compound	symmetry	method	result
Ga₂P₃O₉F₃	P6₃/m	r²SCAN shifted to the HSE06 gap	long-wavelength limit of the optical refractive index n_∞ 1.55; electronic dielectric constant 2.39; optical constant n at 589 nm 1.56; long-wavelength birefringence 0.027; optical anisotropy Δn (589 nm) 0.028; Abbe number 84
Cd3O2S	Cc	r²SCAN shifted to the HSE06 gap	long-wavelength limit of the optical refractive index n_∞ 2.36; electronic dielectric constant 5.55; optical constant n at 589 nm 2.33; long-wavelength birefringence 0.025; optical anisotropy Δn (589 nm) 0.104; absorption threshold for vertical transitions at α = 1 μm⁻¹ 1.19 eV
RbK₂InI₄	P2/m	r²SCAN+rVV10 shifted to the HSE06 gap	long-wavelength limit of the optical refractive index n_∞ 1.90; electronic dielectric constant 3.61; optical constant n at 589 nm 1.98; long-wavelength birefringence 0.011; optical anisotropy Δn (589 nm) 0.013; Abbe number 15
ZnC₄N₂H₄I₂	P2₁/m	r²SCAN+rVV10 shifted to the HSE06 gap	long-wavelength limit of the optical refractive index n_∞ 1.90; electronic dielectric constant 3.60; optical constant n at 589 nm 1.99; long-wavelength birefringence 0.265; optical anisotropy Δn (589 nm) 0.347; absorption threshold for vertical transitions at α = 1 μm⁻¹ 2.71 eV